With DFT-r2SCAN, we obtain for Li4O6RuSi (C2) a cell volume per atom of 8.4 Å^3/atom.

With r2SCAN+rVV10, we obtain for NpRb2S6U2 (C2/m) a cell volume per atom of 30.6 Å^3/atom.

Calculations on AuH2K3 (P21/m) with r2SCAN+rVV10 yield a cell volume per atom of 26.4 Å^3/atom.

Calculations on Fr2AgInF6 (Fm-3m) with DFT-r2SCAN yield a cell volume per atom of 19.1 Å^3/atom.